Ru (P6_3/mmc, hexagonal), Os replacing Ru at the peak of the γ-surface path for a 1/3[-12-10] displacement on (10-10)
functional: RPBE on r²SCAN geometries
remark: not checked against measurements
segregation energy (on the site nearest the fault plane, negative if bound): 0.076 eV
segregation energy (on the lowest site near the fault, negative if bound): -0.008 eV

Al (Fm-3m, cubic), Se_Al at the (111) intrinsic stacking fault
functional: PBEsol on rescaled r²SCAN geometries (VASP)
remark: not checked against measurements; a lower structure may be missing
segregation energy (on the site nearest the fault plane, negative if bound): -0.130 eV

SiC (F-43m), interstitial Na at the extrinsic stacking fault on (111), charge +1
functional: PBEsol on r²SCAN geometries
remark: not checked against measurements
segregation energy (on the lowest site in or beside the fault, negative if bound, from the side of the polar fault on which the guest's energy is lower): -1.223 eV

single Ge-for-Co substitution 3.0 Å under the mixed Co–Si termination of CoSi(100)
functional: BEEF-vdW on rescaled rev-vdW-DF2 geometries
remark: the same calculation in rev-vdW-DF2 missed its lab check on pure metals; metastable, as a structure with a displaced host atom lies over 1 eV lower
segregation energy (from the like site 4.3 Å deep, negative if this site is favored): -0.57 eV

InP (F-43m, cubic), He interstitial at the (111) ISF, charge state 0
functional: r²SCAN (VASP)
remark: not checked against measurements
segregation energy (on the lowest site in the fault, negative if bound): -0.170 eV

Cu (Fm-3m, cubic), Cr_Cu at the (111) intrinsic stacking fault
functional: PBEsol on r²SCAN geometries
remark: not checked against measurements
segregation energy (on the site nearest the fault plane, negative if bound): 0.001 eV

AlN (P6_3mc, hexagonal), Sn solute atom at an N lattice site near the I1 SF on (0001), charge state -1
functional: PBEsol on r²SCAN geometries
remark: not checked against measurements
segregation energy (on the site nearest the fault plane, negative if bound, from the side of the polar fault on which the guest's energy is lower): -0.254 eV

GaN (P6_3mc, hexagonal), Sc replacing Ga at the I2 fault, (0001) plane,, charge state 0
functional: HSE06 on r²SCAN geometries
remark: not checked against measurements
segregation energy (on the site nearest the fault plane, negative if bound): 0.095 eV
segregation energy (on the lowest site near the fault, negative if bound): 0.008 eV